compound; symmetry; system; theory; remark; E_f [eV]
Tl2PbHfS4; C2/c, no. 15; neutral Pb-on-Tl antisite defect (Pb_Tl), 32-atom cell, from the pure elements; HSE06; doubtful: it includes the strain energy of another functional's geometry; 1.16
Sc3CoZn2; P4/mmm, no. 123; neutral vacant Sc site (Va_Sc) (next to 4 Co, 6 Sc and 4 Zn), 24-atom cell, from the pure elements; r2SCAN; -; 2.83